Task: estimate the HSE result for RbPb3O3F3 in R3.
Answer: calculated band gap 1.93 eV

Q: What does r²SCAN give for the Re-Pt compound RePt2 in P6_3/mmc?
A: The calculated band gap is 0.00 eV.